cubic TiPdPtCu in F-43m was studied in r²SCAN, where its unscreened Drude plasma energy equals 5.09 eV, its solar-weighted absorptance of an optically thick sample equals 41 %, its T<sub>lum</sub> (film thickness 10 nm) equals 20 % and its mean imaginary part of the interband dielectric function from 800 to 2500 nm equals 35.
tetragonal LaNiP in I4<sub>1</sub>md was studied in r²SCAN, where its unscreened Drude plasma energy equals 1.86 eV, its lowest of the three principal unscreened plasma energies equals 1.72 eV, its lowest plasmon excitation energy equals 14.50 eV, its solar-weighted absorptance of an optically thick sample equals 53 %, its T<sub>lum</sub> (film thickness 10 nm) equals 30 % and its bandwidth of hyperbolic dispersion equals 0.00 eV.
monoclinic ScPdZn<sub>11</sub> in C2/m was studied in r²SCAN, where its unscreened Drude plasma energy equals 5.29 eV, its lowest of the three principal unscreened plasma energies equals 5.02 eV, its lowest plasmon excitation energy equals 12.56 eV, its plasmonic quality factor −ε<sub>1</sub>/ε<sub>2</sub> at 633 nm equals 0.35, its solar-weighted absorptance of an optically thick sample equals 32 % and its T<sub>lum</sub> (film thickness 10 nm) equals 23 %.
Within r2SCAN+rVV10, La5ZnTe4 in I4/m is found to have an unscreened Drude plasma energy of 2.05 eV, a lowest of the three principal unscreened plasma energies of 1.88 eV, a lowest plasmon excitation energy of 10.66 eV, a plasmonic quality factor −ε<sub>1</sub>/ε<sub>2</sub> at 633 nm of 0.14, a solar-weighted absorptance of an optically thick sample of 57 % and a T<sub>lum</sub> (film thickness 10 nm) of 66 %.
monoclinic Ba<sub>3</sub>Au<sub>4</sub>Sb<sub>4</sub> in C2/m was studied in r2SCAN+rVV10, where its unscreened Drude plasma energy equals 2.02 eV, its lowest of the three principal unscreened plasma energies equals 1.57 eV, its lowest plasmon excitation energy equals 11.20 eV, its solar-weighted absorptance of an optically thick sample equals 53 %, its T<sub>lum</sub> (film thickness 10 nm) equals 32 % and its bandwidth of hyperbolic dispersion equals 0.00 eV.
BaAg2Sn in R-3m was studied in r²SCAN, where its unscreened Drude plasma energy equals 4.12 eV, its lowest of the three principal unscreened plasma energies equals 2.28 eV, its lowest plasmon excitation energy equals 9.36 eV, its plasmonic quality factor −ε<sub>1</sub>/ε<sub>2</sub> at 633 nm equals 0.56, its solar-weighted absorptance of an optically thick sample equals 45 % and its T<sub>lum</sub> (film thickness 10 nm) equals 42 %.
monoclinic Zr<sub>8</sub>C<sub>3</sub>N<sub>4</sub> in C2/m was studied in r²SCAN, where its unscreened Drude plasma energy equals 3.65 eV, its lowest of the three principal unscreened plasma energies equals 3.43 eV, its lowest plasmon excitation energy equals 17.30 eV, its plasmonic quality factor −ε<sub>1</sub>/ε<sub>2</sub> at 633 nm equals 0.15, its solar-weighted absorptance of an optically thick sample equals 45 % and its T<sub>lum</sub> (film thickness 10 nm) equals 35 %.
Within r²SCAN, monoclinic CuAg<sub>6</sub> in C2/m is found to have an unscreened Drude plasma energy of 8.73 eV, a lowest of the three principal unscreened plasma energies of 8.66 eV, a plasmonic quality factor −ε<sub>1</sub>/ε<sub>2</sub> at 633 nm of 11, a solar-weighted absorptance of an optically thick sample of 11 %, a T<sub>lum</sub> (film thickness 10 nm) of 59 % and a bandwidth of hyperbolic dispersion of 0.00 eV.
tetragonal MgRh<sub>2</sub>In<sub>2</sub> in P4/mbm was studied in r²SCAN, where its unscreened Drude plasma energy equals 4.66 eV, its lowest of the three principal unscreened plasma energies equals 4.33 eV, its lowest plasmon excitation energy equals 11.85 eV, its plasmonic quality factor −ε<sub>1</sub>/ε<sub>2</sub> at 633 nm equals 0.13, its solar-weighted absorptance of an optically thick sample equals 46 % and its T<sub>lum</sub> (film thickness 10 nm) equals 34 %.
LaNiPdSn2 in P4/nmm was studied in r²SCAN, where its unscreened Drude plasma energy equals 4.47 eV, its lowest of the three principal unscreened plasma energies equals 3.88 eV, its lowest plasmon excitation energy equals 13.07 eV, its plasmonic quality factor −ε<sub>1</sub>/ε<sub>2</sub> at 633 nm equals 0.20, its solar-weighted absorptance of an optically thick sample equals 44 % and its T<sub>lum</sub> (film thickness 10 nm) equals 37 %.
Within r²SCAN, Y3Ag2Au in P-3m1 is found to have an unscreened Drude plasma energy of 4.67 eV, a lowest of the three principal unscreened plasma energies of 4.55 eV, a lowest plasmon excitation energy of 11.59 eV, a plasmonic quality factor −ε<sub>1</sub>/ε<sub>2</sub> at 633 nm of 0.66, a solar-weighted absorptance of an optically thick sample of 39 % and a T<sub>lum</sub> (film thickness 10 nm) of 55 %.
YMg3Zn in P21/m was studied in r²SCAN, where its unscreened Drude plasma energy equals 4.29 eV, its lowest of the three principal unscreened plasma energies equals 3.06 eV, its lowest plasmon excitation energy equals 11.67 eV, its plasmonic quality factor −ε<sub>1</sub>/ε<sub>2</sub> at 633 nm equals 0.45, its solar-weighted absorptance of an optically thick sample equals 32 % and its T<sub>lum</sub> (film thickness 10 nm) equals 24 %.
Ca2Ag3Al in P63/mmc was studied in r²SCAN, where its unscreened Drude plasma energy equals 3.65 eV, its lowest of the three principal unscreened plasma energies equals 3.21 eV, its lowest plasmon excitation energy equals 10.06 eV, its plasmonic quality factor −ε<sub>1</sub>/ε<sub>2</sub> at 633 nm equals 0.84, its solar-weighted absorptance of an optically thick sample equals 28 % and its T<sub>lum</sub> (film thickness 10 nm) equals 35 %.
tetragonal Pt<sub>7</sub>InGe<sub>2</sub> in I4/mmm was studied in r²SCAN, where its unscreened Drude plasma energy equals 4.41 eV, its lowest of the three principal unscreened plasma energies equals 4.16 eV, its lowest plasmon excitation energy equals 18.76 eV, its plasmonic quality factor −ε<sub>1</sub>/ε<sub>2</sub> at 633 nm equals 0.20, its solar-weighted absorptance of an optically thick sample equals 38 % and its T<sub>lum</sub> (film thickness 10 nm) equals 20 %.
Within r²SCAN, tetragonal TiTa<sub>2</sub>Nb<sub>5</sub> in I4/mmm is found to have an unscreened Drude plasma energy of 6.69 eV, a lowest of the three principal unscreened plasma energies of 6.15 eV, a lowest plasmon excitation energy of 13.64 eV, a plasmonic quality factor −ε<sub>1</sub>/ε<sub>2</sub> at 633 nm of 0.29, a solar-weighted absorptance of an optically thick sample of 31 % and a T<sub>lum</sub> (film thickness 10 nm) of 30 %.
Within r²SCAN, orthorhombic La<sub>2</sub>RhPtZn<sub>4</sub> in Amm2 is found to have an unscreened Drude plasma energy of 4.03 eV, a lowest of the three principal unscreened plasma energies of 3.25 eV, a lowest plasmon excitation energy of 12.22 eV, a solar-weighted absorptance of an optically thick sample of 43 %, a T<sub>lum</sub> (film thickness 10 nm) of 23 % and a bandwidth of hyperbolic dispersion of 0.00 eV.
Ca2Pt2Zn in C2/c was studied in r²SCAN, where its unscreened Drude plasma energy equals 3.34 eV, its lowest of the three principal unscreened plasma energies equals 2.72 eV, its lowest plasmon excitation energy equals 10.76 eV, its plasmonic quality factor −ε<sub>1</sub>/ε<sub>2</sub> at 633 nm equals 0.00, its solar-weighted absorptance of an optically thick sample equals 46 % and its T<sub>lum</sub> (film thickness 10 nm) equals 35 %.
Within r²SCAN, cubic Rh<sub>2</sub>Si in Fm-3m is found to have an unscreened Drude plasma energy of 7.85 eV, a lowest plasmon excitation energy of 19.79 eV, a plasmonic quality factor −ε<sub>1</sub>/ε<sub>2</sub> at 633 nm of 0.77, a solar-weighted absorptance of an optically thick sample of 29 %, a T<sub>lum</sub> (film thickness 10 nm) of 36 % and a mean imaginary part of the interband dielectric function from 800 to 2500 nm of 18.
Within r²SCAN, trigonal NiAgAs<sub>2</sub> in P-3m1 is found to have an unscreened Drude plasma energy of 5.33 eV, a lowest of the three principal unscreened plasma energies of 4.05 eV, a lowest plasmon excitation energy of 17.12 eV, a plasmonic quality factor −ε<sub>1</sub>/ε<sub>2</sub> at 633 nm of 0.23, a solar-weighted absorptance of an optically thick sample of 39 % and a T<sub>lum</sub> (film thickness 10 nm) of 20 %.
Within r²SCAN, Ca2YZn6 in P6/mmm is found to have an unscreened Drude plasma energy of 5.21 eV, a lowest of the three principal unscreened plasma energies of 4.72 eV, a lowest plasmon excitation energy of 12.18 eV, a plasmonic quality factor −ε<sub>1</sub>/ε<sub>2</sub> at 633 nm of 1.6, a solar-weighted absorptance of an optically thick sample of 26 % and a T<sub>lum</sub> (film thickness 10 nm) of 45 %.
Within r²SCAN, one-dimensional long-period superstructure PdCu<sub>3</sub> in P4/mmm is found to have an unscreened Drude plasma energy of 5.84 eV, a lowest of the three principal unscreened plasma energies of 5.63 eV, a plasmonic quality factor −ε<sub>1</sub>/ε<sub>2</sub> at 633 nm of 0.66, a solar-weighted absorptance of an optically thick sample of 30 %, a T<sub>lum</sub> (film thickness 10 nm) of 29 % and a bandwidth of hyperbolic dispersion of 0.00 eV.
Within r²SCAN, tetragonal Zr<sub>2</sub>NbIn in P4/mmm is found to have an unscreened Drude plasma energy of 4.34 eV, a lowest of the three principal unscreened plasma energies of 2.86 eV, a lowest plasmon excitation energy of 16.19 eV, a solar-weighted absorptance of an optically thick sample of 44 %, a T<sub>lum</sub> (film thickness 10 nm) of 22 % and a bandwidth of hyperbolic dispersion of 0.00 eV.
cubic YScPdZn in F-43m was studied in r²SCAN, where its unscreened Drude plasma energy equals 4.69 eV, its lowest plasmon excitation energy equals 12.11 eV, its plasmonic quality factor −ε<sub>1</sub>/ε<sub>2</sub> at 633 nm equals 0.62, its solar-weighted absorptance of an optically thick sample equals 40 %, its T<sub>lum</sub> (film thickness 10 nm) equals 53 % and its mean imaginary part of the interband dielectric function from 800 to 2500 nm equals 24.
Within r²SCAN, orthorhombic CaPtIn in Pnma is found to have an unscreened Drude plasma energy of 4.41 eV, a lowest of the three principal unscreened plasma energies of 3.99 eV, a lowest plasmon excitation energy of 11.15 eV, a plasmonic quality factor −ε<sub>1</sub>/ε<sub>2</sub> at 633 nm of 0.30, a solar-weighted absorptance of an optically thick sample of 40 % and a T<sub>lum</sub> (film thickness 10 nm) of 36 %.